First-principles data

With PBE, we obtain for zirconium titanate (ZrTiO₄) in Cmmm, No. 65 (biaxially strained by -2.4% in the (100) plane) (remark: doubtful) a lowest optical-branch frequency at the BZ center (negative for an imaginary mode) of -33.14 cm⁻¹.
Calculations on Hf₅ZrN₆ in P6̄m2, No. 187 (-3% (0001) biaxial strain, out-of-plane dimension fixed) with PBEsol yield a DOS within ~0.4 eV of E_F of 0.259 states/eV per atom, an energy relative to the unstrained structure of 50.62 meV/atom and a direction-averaged in-plane stress σ_ip (positive for tension) of -24.12 GPa.
Calculations on Ga₂PAs in Cm, No. 8 (-0.8% uniaxial strain parallel to [001]) with GW (G0W0@PBEsol) yield a computed minimum vertical band gap of 1.592 eV. Experimentally, GaP0.5As0.5 (alloy, F-43m) has a smallest direct gap of 2.04 eV (polycrystal, 1e+17 carriers per cm³, 300 K, electroreflectance).
Calculations on MgCd2HgSe4 in Pmm2 (-3% uniaxial strain along [010]) with GLLB-SC yield a computed E_g of 1.27 eV.